{"formula": "InGaZnO4 (amorphous, low density, 4.75 g/cm³)", "case": "O atom (neighbours Ga at 1.83 Å (which has 4 O), In at 2.14 Å (6 O), In at 2.14 Å (5 O)), sample 2, generated by quenching, no defect introduced, smeared by 1 eV, energy axis anchored to the peak position measured for ZnO", "xc": "r²SCAN with a full core hole", "remark": "not checked against measurements; a learned potential made the glass", "oxygen K-edge photoabsorption cross section at peak 1 of 3 [Mb]": 1.06, "O K-edge absorption cross section at the 2nd of 3 peaks [Mb]": 0.78, "absolute height of the 3rd of 3 oxygen K-edge absorption peaks [Mb]": 0.55}